Simulation summary

We ran HISS on O at an interstitial site in amorphous Ga-Zn oxide (Ga:Zn = 5:1 at. ratio) (at a site where it rests at charge 0 as a peroxide ion, with O bonded to Ga at 1.84 Å, and O bonded to Ga at 1.87 Å, Ga at 1.93 Å) (remark: a learned potential made the glass; not checked against measurements, and a related check on crystals missed; a single hole may be bound too weakly; one site in one model; a lower form of another sort isn't counted) and found that its effective correlation energy U is -0.67 eV.

We ran TASK on r2SCAN geometries on Nb-doped β-Ga₂O₃ (C2/m, 2.5% of Ga sites substituted, 9.5×10²⁰ cm⁻³) (ordered array of neutral impurities, 6 nearest-neighbor O, pure host's r2SCAN lattice, local symmetry Cs, spin-orbit coupling neglected) (remark: not checked against measurements; its carriers are neither clearly free nor bound) and found that its calculated majority-spin in-gap impurity band centroid above the valence band edge is 3.96 eV, its calculated E_bottom(in-gap impurity band, majority spin) − EV is 3.95 eV, its calculated in-gap impurity band (IB) upper edge for majority spin (VBM = 0) is 3.97 eV, its occupation of the spin-up (majority) impurity band in the bandgap is 100 %, its fraction of the majority-spin in-gap impurity band localized on Nb is 81 % and its contribution from the neighbours of Nb to the impurity band in the band gap (majority spin) is 8 %.

When a Si dangling bond (backed by two Si and one O) with B in place of the Si near the interface of Al2O3 on Si(001) (0.6 Å from the bottom Al₂O₃/Si(001) interface (interface 2), on the Si side) is calculated with DFT-HSE06 (remark: one site in one model), the net spin magnetic moment in charge state -2 is 0.00 Bohr magnetons, the nearest-neighbor distance of the B atom, to Si, charge state -2 is 1.964 Å, the IAO atomic charge of B for the defect in charge state -2 is -0.56 e and the largest local magnetic moment by Hirshfeld analysis, on B, charge state -2 is -0.15 Bohr magnetons.

When a single H2O inserted as an intact molecule or an OH pair into a low-density (5.53 g/cm³) a-InGaZnO₄ model (at a site beside a void where it rests at charge 0 as two hydroxyls, with O bonded to Ga at 1.87 Å, Zn at 1.94 Å, and O bonded to Zn at 2.02 Å, Zn at 2.02 Å, In at 2.42 Å) is calculated with HSE06 (relaxed in HSE06) (remark: a learned potential made the glass; not checked against measurements, and a related check on crystals missed; one site in one model; the glass itself moved as HSE06 relaxed it), the dissociation energy ΔE_diss (intact molecule → two hydroxyls) is 0.00 eV.

When CoCp(CO)2 adsorbed on 4H-SiC(0001), with one OH on each top Si atom (molecular adsorption, coverage 1.02 nm⁻²) is calculated with RPBE-D3//r2SCAN+rVV10 (remark: not checked against measurements; an idealized termination), the energy of adsorption, negative when adsorption is favorable is -0.53 eV.

When the reaction Mo(C6H6)2 → Mo(C6H6)* + C6H6 on Cu2O(100) with 5.6 bridging OH per nm² (a model of copper's native oxide) (1.43 nm² cell, gas at 10 Pa) is calculated with transition-state theory on HSE06-D3(BJ)//r2SCAN+rVV10 (remark: r2SCAN+rVV10 missed its lab check on sticking probabilities; a higher saddle may lie on the way; a lower path may exist; a structure isn't fully relaxed; an unconfirmed saddle; its electronic state is in doubt; with estimated vibrations), the lg(r_net / s⁻¹) per site, competing pathways excluded, T = 150 °C is -8.8, the lg(r_net / s⁻¹) per site, competing pathways excluded, T = 250 °C is -6.9, the lg(r_net / s⁻¹) per site, competing pathways excluded, T = 350 °C is -5.7 and the lg(r_net / s⁻¹) per site, competing pathways excluded, T = 450 °C is -4.7.

We ran DFT-r2SCAN on the Σ37 (610)[001] symmetric tilt grain boundary in rock-salt MgO (remark: not checked against measurements) and found that its W_sep referenced to bulk-cut surfaces after relaxation is 1.05 J m⁻² and its bulk W_sep on the GB planes is 2.69 J m⁻².

When ZrO₂:(Ga,Ta) in the polar Pca2₁ phase, on 6.25% and 6.25% of cation sites respectively (stress-free, one Zr₂₈Ga₂Ta₂O₆₄ SQS, monodomain, 1 = long axis, 3 = polarization direction with fluorite as the nonpolar reference) is calculated with DFT (LDA) (remark: not checked against measurements), the d33 is -3.2 pm/V, the d31 is -2.6 pm/V, the d32 is -3.1 pm/V, the d15 is -3.0 pm/V, the d24 is 11.6 pm/V and the piezoelectric strain coefficient d33,f of a laterally clamped film, along c is -5.07 pm/V.

When the reaction H(surface) + HF(g) → F(surface) + H2(g) on Si(111), H-capped at every top Si atom, with F in place of 5.2 H per nm² (cell area 1.15 nm²) is calculated with r2SCAN+rVV10 (remark: this method missed its lab check on metals), the avg. reaction energy, zero to current coverage is -1.00 eV and the mean differential reaction energy over the coverage step from 2.6 per nm² to this coverage is -0.98 eV.

When CH adsorbed on Ru(0001) precovered with 9.8 CH per nm² (1.02 nm² cell) is calculated with rev-vdW-DF2, the net charge of the adsorbed species by Bader analysis is -0.43 e, the ΔWF on adsorption is -0.08 eV and the highest harmonic vibrational frequency of the adsorbate is 2987 cm-1.

We ran transition-state theory on r2SCAN+rVV10 on MoCl5 adsorbed on a full inhibitor layer of trimethylamine (bound by NMe3 → C3H8N* + ½ H2; 3.3 per nm²), less one molecule per cell, on clean Mo(110) surface (surface cell area 1.54 nm², p = 10 Pa) (remark: not checked against measurements; with estimated vibrations) and found that its log10 θ_mol,eq (fractional, non-reactive) at 400 °C is 0.0.

When one HCl molecule in amorphous SiO2 of low density (at one cell's lowest site, centred 3.21 Å from the nearest atom of the undisturbed glass, closest contact H to O 1.95 Å, at rest) is calculated with r2SCAN+rVV10 (remark: the glass is a bond-switching model), the net AIM charge on the molecule is -0.01 e, the intramolecular bond length is 1.292 Å, the largest atomic displacement u_max (glass atoms only) is 0.04 Å and the strain energy stored in the glass is 0.02 eV.